First-principles data

DFT (PBEsol) gives CaGaInS4 (P4/nbm) a bulk modulus of 41 GPa.

DFT (PBEsol) predicts that V2MoIr (Fm-3m) has a bulk modulus of 276 GPa.

DFT (PBEsol) predicts that MgZn4O5 (C2/m) has a bulk modulus of 180 GPa.

DFT (r2SCAN) gives GeSi3O8 (Cmmm) a bulk modulus of 296 GPa.